Simulation summary

Task: estimate the r2SCAN+rVV10 result for the 180° domain wall on (010) in polar orthorhombic (Pca21) HfO<sub>2</sub> (unflipped tetragonal pattern, half-cell-shifted polar layers, under -3% (a) and 0% (b) strain orthogonal to the polar axis).
Answer: average length of the bonds formed by Hf within a ferroelectric domain 2.129 angstrom, d<sub>mean</sub>(Hf) at the domain wall 2.159 angstrom and d<sub>mean</sub>(Hf) at the domain-wall-motion transition state 2.201 angstrom